DFT results

Calculations on neutral B in an interstitial position in CaYIr4 [F-43m, cubic] (24-atom simulation cell, with respect to the elemental phases) with HSE06 (remark: doubtful: it includes the strain energy of another functional's geometry) yield a formation energy of 1.24 eV.
Calculations on a neutral Co-on-Fe antisite defect (next to 8 Co) in Fe5Co7Pt2 [C2/m, monoclinic] (28-atom simulation cell, with respect to the elemental phases) with PBEsol (remark: doubtful: it relaxed to a cell whose proportions differ from the given one's by over 8%) yield a formation energy of 0.39 eV.
With PBEsol, we obtain for a neutral vacant Pt site (4-fold site) in Ca2RhPt3Sn4 [P-4m2, tetragonal] (30-atom simulation cell, with respect to the elemental phases) a formation energy of 1.21 eV.
With r2SCAN, we obtain for a neutral Sc vacancy (site 2 of 2) in Sc4InN5 [R-3m] (30-atom cell, from the pure elements) a formation energy of 9.90 eV.
With PBEsol, we obtain for a neutral Ru-on-Sc antisite in ScRuPtSn [I-4m2] (32-atom cell, from the pure elements) a formation energy of 3.07 eV.
With HSE06, we obtain for a neutral Ta vacancy (15-fold site) in Ta4V3 [P6/mmm] (28-atom cell, V-rich) (remark: doubtful: it includes the strain energy of another functional's geometry) a formation energy of 4.83 eV.
With AM05, we obtain for a neutral Al-on-Ni antisite defect in Co2NiAgAl4 [Cmmm, orthorhombic] (32-atom simulation cell, with respect to the elemental phases) (remark: doubtful: it includes the strain energy of another functional's geometry) a formation energy of 1.83 eV.
With PBEsol, we obtain for a neutral vacant Ru site in VRu4Ge3 [I4/mmm, tetragonal] (32-atom simulation cell, with respect to the elemental phases) a formation energy of 0.91 eV.
Calculations on a neutral Ir-on-Y antisite defect in Y2IrNi [P4/mmm, tetragonal] (32-atom simulation cell, with respect to the elemental phases) with LDA (remark: doubtful: it includes the strain energy of another functional's geometry) yield a formation energy of 2.95 eV.
With LDA, we obtain for a neutral vacant As site (site 2 of 2) in GaAl4P2As3 [I-4m2, tetragonal] (50-atom simulation cell, with respect to the elemental phases) (remark: doubtful: it includes the strain energy of another functional's geometry) a formation energy of 4.05 eV.
With PBEsol, we obtain for a neutral Ga-on-Sb antisite defect (site 1 of 2) in Ga8As5Sb3 [P-4, tetragonal] (32-atom simulation cell, with respect to the elemental phases) (remark: doubtful) a formation energy of 1.21 eV.
With SevenNet-0 (machine-learned potential), we obtain for a neutral Ni-on-S antisite defect (4-fold site) in Ni4AuS8 [F-43m, cubic] (26-atom simulation cell, with respect to the elemental phases) a formation energy of 1.10 eV.